Computed values

an O dangling bond (backed by two Hf) with Cl in place of the O near the interface of amorphous HfO2 on monolayer MoS2, 1.2 Å into the amorphous HfO2 from interface 1; HISS (remark: one site in one model; not checked against measurements); passivation reaction energy (negative if exothermic) exchanging atoms with Cl2 molecules and O2 molecules (Fermi level at mid-gap of monolayer MoS2) -0.27 eV
an O dangling bond (backed by three Hf) with Cl in place of the O near the interface of amorphous HfO2 on monolayer WS2, 1.9 Å into the amorphous HfO2 from interface 1; r2SCAN+rVV10 (remark: one site in one model; not checked against measurements); passivation reaction energy (negative if exothermic) exchanging atoms with Cl2 molecules and O2 molecules (Fermi level at mid-gap of monolayer WS2) 0.04 eV